Computed values

According to vdW-DF-C09, a (001)-oriented film of RhPtPd₄ (around 13 Å in thickness, indices relative to the ordered structure's axes) has a density of states within about 0.2 eV of the Fermi energy of 2.212 states/eV per atom.